Calculated properties

KZr₂N₂Se₂ (space group R3̄m, no. 166) by DFT (r2SCAN) -> rigidity modulus 36 GPa, Young's modulus 94 GPa
Sc₂Pd₆Be (space group Fm3̄m, no. 225) by DFT (r2SCAN) -> rigidity modulus 48 GPa, Young's modulus 132 GPa
Mg₃W₄O₁₆ (space group P1̄, no. 2) by r2SCAN+U -> rigidity modulus 53 GPa, Young's modulus 135 GPa
YHf₂N₄ (space group I4̄2d, no. 122) by DFT (r2SCAN) -> rigidity modulus 75 GPa, Young's modulus 193 GPa
Mg₄PoSe₃ (space group Pmn2₁, no. 31) by r2SCAN+rVV10 -> rigidity modulus 15 GPa, Young's modulus 40 GPa
BiO(HCO₃) (space group P2₁/c, no. 14) by r2SCAN+rVV10 -> rigidity modulus 26 GPa, Young's modulus 69 GPa
YIn(CN₂)₂ (space group Pbcn, no. 60) by DFT (r2SCAN) -> rigidity modulus 14 GPa, Young's modulus 39 GPa
Mg4V4SiP15O48 (space group P1) by r2SCAN+U -> rigidity modulus 46 GPa, Young's modulus 113 GPa
PdZrO₄ (space group Cmmm, no. 65) by DFT (r2SCAN) -> rigidity modulus 86 GPa, Young's modulus 229 GPa
BeHPO₄·H₂O (space group P1, no. 1) by r2SCAN+rVV10 -> rigidity modulus 21 GPa, Young's modulus 50 GPa
Mn₄OsPd₂₇ (space group Pm3̄m, no. 221) by DFT (r2SCAN) -> rigidity modulus 60 GPa, Young's modulus 162 GPa
SrMgCdP₂ (space group P2₁/c, no. 14) by DFT-PBEsol -> rigidity modulus 41 GPa, Young's modulus 99 GPa